{"compound": "amorphous InGaZnO4 (cooled at 270 K/ps)", "system": "O atom (bonded to 3 In and 1 Ga; 3.59 Å from the defect) at an O vacancy (charge 0; the missing O was bonded to 2 In and 1 Ga; nearest metals Ga at 1.7 Å, In at 2.0 Å, In at 2.5 Å, Zn at 2.9 Å and In at 3.0 Å)", "method": "HSE06 on r2SCAN geometries", "remark": "such values missed their lab check; a learned potential made the glass", "electric quadrupole coupling constant C_Q of the O-17 nucleus [MHz]": 1.29}